Calculated properties

formula	space group	method	band centre from the Fermi level (filled shells, S 3p) [eV]
AuGe2S2	C2/m	r²SCAN+rVV10	-3.41